Simulation summary

MoNi4 (I4/m) by r2SCAN → Tc with μ* = 0.10 0.17 K, Tc with μ* = 0.16 0.00 K
CuIn₃La₃Pt₂ (P-62m) by r2SCAN → Tc with μ* = 0.10 0.46 K, Tc with μ* = 0.16 0.00 K
Al₈CaCu₄ (I4/mmm) by r2SCAN → Tc with μ* = 0.10 0.00 K, Tc with μ* = 0.16 0.00 K
Ni₃Sc₂Si (P6₃/mmc) by r2SCAN → Tc with μ* = 0.10 0.00 K, Tc with μ* = 0.16 0.00 K
SrNiGe2 (Cmcm) by r2SCAN → Tc with μ* = 0.10 1.4 K, Tc with μ* = 0.16 0.34 K
ThCr2Si2-type Co₂Si₂Sr by r2SCAN → Tc with μ* = 0.10 0.00 K, Tc with μ* = 0.16 0.00 K
Se₂Ta₅ (I4/mmm) by PBEsol + spin-orbit coupling → Tc with μ* = 0.10 1.9 K, Tc with μ* = 0.16 0.62 K
ZrB (R-3m) by r2SCAN → Tc with μ* = 0.10 0.00 K, Tc with μ* = 0.16 0.00 K